PBEsol predicts that CuIrS2 (space group P21/m) has a VRH shear modulus G of 31.36 GPa, a Young's modulus (Voigt–Reuss–Hill average) of 86.79 GPa, a ν (Hill average) of 0.384, a longitudinal wave velocity of the polycrystalline aggregate of 4.730 km s⁻¹ and a transverse elastic wave velocity in the polycrystal of 2.055 km s⁻¹.

sX-LDA gives a (11-20)-oriented ordered In0.4Al0.6P0.8Sb0.2 surface (space group R3m) (6.1 Å film) an ionization potential of 5.47 eV.

PBEsol gives a (001)-oriented Mn3Co2 surface (space group C2/c) (8.7 Å film) (remark: doubtful) a surface energy of 3.80 J m-2.

r2SCAN gives a neutral vacant Ir site (VIr) (site 2 of 3) in Ir3Rh (space group C2/m) (32-atom cell) a mean radial shift ⟨Δr⟩ of the defect's first neighbours (negative if inward) of -0.021 Å and a largest displacement of a host atom of 0.043 Å.

r2SCAN gives half-Heusler TiIrAs a unit-cell edge length a of 5.901 Å, a mass density of 10.18 g/cm³, an average nearest-neighbor distance ⟨d_NN⟩ of 2.555 Å and a shortest nearest-neighbor distance of 2.555 Å.

PBEsol gives a (001)-cut slab of TiTa2W8 (about 14 Å thick (on the ordered crystal's own axes)) an electron work function of 4.06 eV.

r²SCAN+rVV10 gives In substituting for Zn in SrAgZnSi2 (space group I-4m2) (1 in 5) an energy of substitution of 0.29 eV.

vdW-DF-cx predicts that a (110)-oriented YScAgCu surface (space group P4mm) (11.9 Å film) has an electron work function of 2.83 eV.

HSE06 gives a (110)-oriented Ag2HgGeS2Te2 surface (space group Fmm2) (15.0 Å film) a computed E_gap of 1.21 eV.

PBEsol predicts that the (010) face of Fe3B (triiron boride) (space group Pnma) (9.8 Å film) has an average nearest-neighbor distance ⟨d_NN⟩ of 2.039 Å, a geometric slab thickness excluding atomic radii of 8.938 Å and a shortest nearest-neighbor distance of 2.015 Å.

PBEsol predicts that the (100) surface of MgAg2GeSe4 (space group I-4) (5.9 Å film) has an average nearest-neighbor distance ⟨d_NN⟩ of 2.438 Å, a geometric slab thickness excluding atomic radii of 4.374 Å and a shortest nearest-neighbor distance of 2.351 Å.

r2SCAN gives Au on the Ag site (AuAg) (next to 11 Ag and 1 Al) in Ag6Al (space group C2/m) (1 in 24) an energy of substitution of -0.28 eV.

HSEsol predicts that a sheet of Bi4Sb2Se4Te5 (space group Cm) (2 layers) has a computed E_gap of 0.83 eV.

RPA@PBEsol predicts that MnSiGe (space group Fmm2) (remark: doubtful: it includes the strain energy of another functional's geometry) has a mixing enthalpy with respect to I4/mmm MnSi2 and I4/mmm MnGe2 of 30.88 meV atom⁻¹.

PBEsol predicts that N on the S site (NS) in SrTlSCl (space group R3m) (1 in 7) (remark: doubtful: differences from other cells or methods may come from unequal k-meshes, smearings or other settings) has a largest atomic spin magnetic moment of 0.827 μB.

r2SCAN predicts that Sr on the Cs site (SrCs) in Cs2HfBrI5 (space group I4mm) (1 in 8) has a unit-cell edge length a of 8.399 Å, a c-axis lattice parameter of 11.22 Å, a ⟨d_NN⟩ (dopant site, 12-fold coordination) of 3.947 Å and a relative variation of the volume per atom of -1.181 %.